With r²SCAN with spin–orbit coupling, we obtain for holes in La2Bi2Ti3O12 [I4/mmm] a 900 K Seebeck coefficient when doped to 1e+18 carriers per cubic centimeter of 846 uV/K, a 900 K Seebeck coefficient when doped to 1e+19 carriers per cubic centimeter of 648 uV/K, a 900 K Seebeck coefficient when doped to 1e+20 carriers per cubic centimeter of 450 uV/K and a 900 K Seebeck coefficient when doped to 1e+21 carriers per cubic centimeter of 254 uV/K.

With r²SCAN with spin–orbit coupling, we obtain for electron transport in hexagonal lithium phosphide [P63/mmc] a 900 K Seebeck coefficient when doped to 1e+18 carriers per cubic centimeter of -542 uV/K, a 900 K Seebeck coefficient when doped to 1e+19 carriers per cubic centimeter of -352 uV/K and a 900 K Seebeck coefficient when doped to 1e+20 carriers per cubic centimeter of -168 uV/K.

Calculations on electron transport in Rb2As3 [Fmmm] with r²SCAN with spin–orbit coupling (remark: The undoped crystal's own electrons and holes change the coefficient by 10 μV/K or more up to 10¹⁸ per cm³ at 600 K and up to 10¹⁹ at 900 K, and the second set's often at heavier doping and lower temperature too. Those values, of which some even have their sign reversed, hang on the gap, and on giving electrons and holes the same relaxation time. r2SCAN usually makes a gap too narrow. HSE06 gives these bands a gap of 0.93 eV) yield a 900 K Seebeck coefficient when doped to 1e+18 carriers per cubic centimeter of 48 uV/K, a 900 K Seebeck coefficient when doped to 1e+19 carriers per cubic centimeter of -363 uV/K, a 900 K Seebeck coefficient when doped to 1e+20 carriers per cubic centimeter of -338 uV/K and a 900 K Seebeck coefficient when doped to 1e+21 carriers per cubic centimeter of -165 uV/K.

Calculations on electrons in Cd2GeSiAs4 [I-4] with r²SCAN with spin–orbit coupling (remark: The undoped crystal's own electrons and holes change the coefficient by 10 μV/K or more up to 10¹⁸ per cm³ at 900 K, and the second set's often at heavier doping and lower temperature too. Those values hang on the gap, and on giving electrons and holes the same relaxation time. r2SCAN usually makes a gap too narrow. HSE06 gives these bands a gap of 1.01 eV) yield a 900 K Seebeck coefficient when doped to 1e+18 carriers per cubic centimeter of -310 uV/K, a 900 K Seebeck coefficient when doped to 1e+19 carriers per cubic centimeter of -181 uV/K and a 900 K Seebeck coefficient when doped to 1e+20 carriers per cubic centimeter of -133 uV/K.

Calculations on electrons in CdZnTeSe [Cc] with r²SCAN with spin–orbit coupling yield a 900 K Seebeck coefficient when doped to 1e+18 carriers per cubic centimeter of -357 uV/K, a 900 K Seebeck coefficient when doped to 1e+19 carriers per cubic centimeter of -175 uV/K and a 900 K Seebeck coefficient when doped to 1e+20 carriers per cubic centimeter of -61 uV/K.

With HSE06 with spin–orbit coupling, we obtain for hole-type charge carriers in CaAl2SiO6 [Cc] (remark: The holes are so heavy that they may hop rather than move in bands, which the calculation assumes) a 900 K Seebeck coefficient when doped to 1e+18 carriers per cubic centimeter of 874 uV/K, a 900 K Seebeck coefficient when doped to 1e+19 carriers per cubic centimeter of 676 uV/K, a 900 K Seebeck coefficient when doped to 1e+20 carriers per cubic centimeter of 477 uV/K and a 900 K Seebeck coefficient when doped to 1e+21 carriers per cubic centimeter of 278 uV/K.

With HSE06 with spin–orbit coupling, we obtain for electron transport in ScIn3S6 [R3] a 900 K Seebeck coefficient when doped to 1e+18 carriers per cubic centimeter of -526 uV/K, a 900 K Seebeck coefficient when doped to 1e+19 carriers per cubic centimeter of -335 uV/K, a 900 K Seebeck coefficient when doped to 1e+20 carriers per cubic centimeter of -180 uV/K and a 900 K Seebeck coefficient when doped to 1e+21 carriers per cubic centimeter of -87 uV/K.

With HSE06 with spin–orbit coupling, we obtain for electron transport in CuInTeS [Cc] a 900 K Seebeck coefficient when doped to 1e+18 carriers per cubic centimeter of -381 uV/K, a 900 K Seebeck coefficient when doped to 1e+19 carriers per cubic centimeter of -199 uV/K and a 900 K Seebeck coefficient when doped to 1e+20 carriers per cubic centimeter of -94 uV/K.